Computed values

Formula	System	Method	Remark	Result
Mo-site-doped 2H-MoTe2 (P63/mmc) with an atomic ratio V/(Mo + V) of 4.17% (5.4×10²⁰ cm⁻³)	layered bulk crystal, neutral dopants repeated periodically, lattice constants of the undoped crystal (r2SCAN+rVV10), site symmetry -6m2	r2SCAN+rVV10	not checked against measurements	mean nearest-neighbor distance of V 2.685 Å; displacement of V from the lattice site 0.00 Å; mean nearest-neighbor distance of the replaced atom in the undoped host 2.722 Å
hexagonal WSe2 (2H, P63/mmc) with 12.5% V occupancy of the W site (2.0×10²¹ V atoms/cm³)	layered bulk crystal, neutral dopants repeated periodically, lattice constants of the undoped crystal (r2SCAN+rVV10), site symmetry -6m2	r2SCAN+rVV10	not checked against measurements	mean nearest-neighbor distance of V 2.486 Å; displacement of V from the lattice site 0.00 Å; magnetic moment per dopant 0.64 μB; mean nearest-neighbor distance of the replaced atom in the undoped host 2.533 Å